Compound; Symmetry; Method; Result
Rh₄Sn₃Te; Pm, #6; DFT (r2SCAN); "elastic constant C11 241 GPa; elastic constant C12 123 GPa; elastic constant C13 114 GPa; elastic constant C22 198 GPa; elastic constant C23 99.6 GPa; elastic constant C33 165 GPa"
Ni2IrGe; P4/mmm; DFT (r2SCAN); "elastic constant C11 356 GPa; elastic constant C12 201 GPa; elastic constant C13 166 GPa; elastic constant C33 354 GPa; elastic constant C44 132 GPa; elastic constant C66 112 GPa"